[r2SCAN meta-GGA] Zr₂Te (zirconium telluride) (#12) (remark: metallic, and in good metals electrons carry most of the heat): B/G ratio = 3.09, speed of sound (longitudinal) = 4.46 km s⁻¹, transverse wave speed cT = 2.12 km s⁻¹, mean sound velocity vm = 2.39 km s⁻¹, T_Debye = 248 K, glass limit of κ_lat = 0.59 W/(m·K)
[r2SCAN meta-GGA] Ca₂Pd₃As₂ (calcium palladium arsenide) (#12): resistivity × MFP, worst axis = 41.5 ×10⁻¹⁶ Ω m²
[r2SCAN+rVV10] C₉H₁₀N₆O₉Zn (#2): minimum zinc–oxygen bond distance d_min = 2.03 angstrom
[r2SCAN meta-GGA] NaRhF4 (P21/c): electron DOS effective mass = 11 mₑ, Nc at 300 K = 9.3e+20 per cm³, energy difference between the first and second conduction bands = 0.00 eV, effective mass of a hole (m*h) = 10 mₑ, hole density-of-states effective mass = 11 mₑ, effective density of states for holes at T = 300 K = 8.9e+20 per cm³
[r2SCAN+rVV10] LaInBi₂ intermetallic (#123): unscreened Drude plasma energy = 6.72 eV, minimum unscreened plasma energy over polarizations = 5.32 eV, energy of the lowest-lying plasmon = 12.58 eV, plasmonic quality factor −ε1/ε2 at 633 nm = 0.58, solar absorptance of an opaque sample = 27 %, visible transmittance T_vis at a film thickness of 10 nm = 27 %
[r2SCAN meta-GGA] La₂Hf₂O₇ (lanthanum hafnium oxide) (#4): effective mass of electrons = 4.90 mₑ
[r2SCAN meta-GGA] SrMg₁₁Ni intermetallic (#12): interband ε2 at 0.5 eV = 123, interband ε2 at 0.75 eV = 63, interband ε2 at 1 eV = 39, interband ε2 at 1.25 eV = 34, interband ε2 at 1.5 eV = 28, interband ε2 at 2 eV = 16
[r2SCAN meta-GGA] Ti₃GeC (#63): calculated band gap Eg = 0.00 eV
[r2SCAN meta-GGA] CrPt₄CuGa₂ intermetallic (#123): electron occupation of the 3d subshell per chromium atom = 4.9, centroid of the occupied Cr 3d PDOS (EF = 0) = -2.01 eV, electron occupation of the 5d subshell per platinum atom = 9.0, centroid of the occupied Pt 5d PDOS (EF = 0) = -3.82 eV, electron occupation of the 3d subshell per copper atom = 9.7, centroid of the occupied Cu 3d PDOS (EF = 0) = -2.63 eV
[r2SCAN meta-GGA] CaNiSb (I41md): real part of the dielectric function at 633 nm = -4.9, imaginary part of the relative permittivity at 633 nm = 8.6
[r2SCAN+U shifted to the HSE06 gap] UPuO₄ (uranium plutonium oxide) (#166): index of refraction at 589 nm for light polarized perpendicular to the c-axis = 2.41, refractive index for 589 nm light polarised parallel to the c-axis = 0.91
[r2SCAN meta-GGA] SnYO₂N (#185): minimum tin–oxygen bond distance d_min = 2.08 angstrom, minimum tin–nitrogen bond distance d_min = 2.09 angstrom, minimum yttrium–oxygen bond distance d_min = 2.27 angstrom
[r2SCAN meta-GGA] Ni2IrAu (P4/mmm): average spin moment ms per Ni site including the moments it induces = 0.64 Bohr magnetons, average spin moment ms per Ir site including the moments it induces = 0.62 Bohr magnetons
[HSE06 hybrid DFT] K₃Pr₂DyTe₆ (potassium praseodymium dysprosium telluride) (#12) (remark: 4f levels left out): calculated band gap Eg = 1.88 eV
[r2SCAN meta-GGA] YCu₂Sn₂ intermetallic (#12): Y 4d PDOS at EF (states/eV/Y atom) = 0.43, Cu 3d PDOS at EF (states/eV/Cu atom) = 0.054, Sn 5s PDOS at EF (states/eV/Sn atom) = 0.027, Sn 5p PDOS at EF (states/eV/Sn atom) = 0.20
[r2SCAN meta-GGA] BaMg₉Zn₂ intermetallic (#141): average QTAIM charge of Ba = 1.08 e, average QTAIM charge of Mg = 0.75 e, average QTAIM charge of Zn = -3.90 e